Calculated properties

GeSi<sub>6</sub>C (Pm) (ε<sub>biax</sub> = +3% in the (010) plane) was studied in PET-OMat-S (machine-learned potential), where its strain energy equals 20.71 meV/atom and its average in-plane normal stress (+ tensile, − compressive) equals 5.914 GPa.

Within DFT (PBE), Hf<sub>2</sub>Zr<sub>2</sub>S<sub>3</sub>Se<sub>5</sub> (P3m1) (ε<sub>biax</sub> = +3% in the (0001) plane) is found to have a conduction-band effective mass of 0.55 m_0.

Pt<sub>2</sub>Al<sub>3</sub> (P-3m1) (P = 10 GPa) was studied in DFT (r2SCAN), where its density of states within about 0.2 eV of the Fermi energy equals 0.157 states/eV per atom and its m.p. equals 1880 K. As measured, Pt2Al3 (P-3m1) at ambient pressure has a melting point of 1527 °C, or 1800 K.

Within Tersoff (force field), SiGe (P3m1) (uniaxial strain ε = +0.75% along [0001]) is found to have a strain energy of 0.619 meV/atom and a uniaxial stress σ (positive in tension) of 1.225 GPa.

InGaSSe (P-6m2) (uniaxial strain ε = -3% along [1-100]) was studied in PET-OMat-S+D3(BJ) (machine-learned potential), where its frequency of the lowest Γ-point optical mode (negative values denote imaginary frequencies) equals 17.13 cm^-1.

Within DFT (r2SCAN), Na2MgF4 (I4/mmm) is found to have a calculated smallest direct gap of 7.017 eV.

B2 HfRu (Pm-3m) (-3% biaxial strain in the (110) plane) was studied in DFT (PBEsol), where its density of states within about 0.2 eV of the Fermi energy equals 0.233 states/eV per atom, its strain energy equals 36.73 meV/atom and its average in-plane normal stress (+ tensile, − compressive) equals -12.59 GPa.

cadmium indium telluride (CdIn<sub>2</sub>Te<sub>4</sub>) (Ama2) was studied in DFT-LDA (remark: doubtful: it includes the strain energy of another functional's geometry), where its heat of formation equals -0.27 eV per atom.

Within PET-MAD-S 1.6 (machine-learned potential), CdHg<sub>2</sub>Zn<sub>2</sub>S<sub>5</sub> (Imm2) (ε<sub>biax</sub> = +0.75% in the (010) plane) is found to have a strain energy of 0.772 meV/atom and an average in-plane normal stress (+ tensile, − compressive) of 0.707 GPa.

SrCa<sub>2</sub>F<sub>6</sub> (I4/mmm) (ε<sub>biax</sub> = +2% in the (001) plane) was studied in r2SCAN+D3(BJ), where its conduction-band effective mass equals 0.58 m_0.

Cu<sub>4</sub>ICl<sub>3</sub> (P-43m) (-3% biaxial strain in (111), no Poisson relaxation) was studied in MACE-MPA-0 (machine-learned potential), where its strain energy equals 11.45 meV/atom and its average in-plane normal stress (+ tensile, − compressive) equals -2.903 GPa.

Within DFT (PBEsol), zincblende tantalum carbide is found to have an elastic modulus C<sub>44</sub> of 88.14 GPa.